Simulation summary

| Formula | Symmetry | Theory | non-SOC r2SCAN band gap [eV] |
|---|---|---|---|
| ScPSe2S2 | P-1 | r2SCAN | 1.61 |
| RbTlGa2I4 | #10 | r2SCAN | 2.24 |
| ordered ZnSiSb0.5As1.5 | #5 | r2SCAN | 1.03 |
| PbCN2 | Pnma | r2SCAN | 2.03 |
| Ru(CO)3(BF4)2·3H2O | R-3 | r2SCAN | 4.92 |
| Rb3SiS3 | #12 | r2SCAN | 3.26 |
| NaBaRhH6 | F-43m | r2SCAN | 3.37 |
| Na2Cd2O3 | P21/c | r2SCAN | 0.65 |